Calculated properties

compound & space group & system & method & theoretical VBM–CBM gap [eV] & measured \\
\hline
tetragonal Mg$_{4}$CuZn & I422, tetragonal & - & HISS & 0.00 & - \\
tetragonal LaZnGa & P4/nmm, tetragonal & - & HISS & 0.00 & - \\
orthorhombic NbWMo$_{2}$Si$_{8}$ & Pmmm, orthorhombic & - & HSEsol & 0.00 & - \\
akimotoite (magnesium metasilicate) & R$\bar{3}$, rhombohedral & - & HSE12s & 8.72 & MgSiO3 (enstatite, Pbca): band gap 8.8 eV (300 K, normal-incidence specular reflectance) \\
trigonal InAlMo$_{2}$O$_{8}$ & P$\bar{3}$m1, trigonal & - & HSE12s & 3.98 & - \\
phi-AgIn$_{2}$ & I4/mcm, tetragonal & under biaxial strain of -1% in the (001) plane & HSE06 & 0.00 & unstrained AgIn2 (C16, I4/mcm): band gap 0 eV (a metal, no gap) \\
α-quartz silicon(IV) oxide & P3$_{1}$21, trigonal & - & GW (G0W0 from PBEsol) & 8.83 & band gap 9.0 eV (quartz, approximate) \\
rhombohedral Ba$_{3}$NiO$_{4}$ & R$\bar{3}$c, rhombohedral & +1.2% axial strain in the [11$\bar{2}$0] direction & r²SCAN & 1.13 & - \\
cubic Cu$_{3}$AsSe$_{4}$ & P$\bar{4}$3m, cubic & at 0.5 gigapascals & vdW-DF3-opt2 & 0.00 & Cu3AsSe4 (I-42m) at ambient pressure: band gap 0.88 eV (298 K) \\
CsKS2 & Imm2 & on the lattice of CsRbS2 & AM05 & 1.94 & - \\
Ti3Si & Pm-3n & - & HISS & 0.00 & - \\
monoclinic MgZn$_{3}$Hg$_{2}$S$_{5}$Se & Cm, monoclinic & - & HSE06 & 1.65 & - \\
rhombohedral Na$_{4}$BaSb$_{2}$ & R$\bar{3}$m, rhombohedral & in the Na$_{4}$BaAs$_{2}$ lattice & B3PW91 & 1.99 & - \\
rhombohedral strontium fluorotitanate & R$\bar{3}$m, rhombohedral & - & HISS & 7.58 & - \\
tetragonal AgY$_{2}$ & P4/mmm, tetragonal & in the MgY$_{2}$ lattice & HSE06 & 0.00 & - \\
Li3PSe3S & Cm & - & PBEsol0 & 3.80 & - \\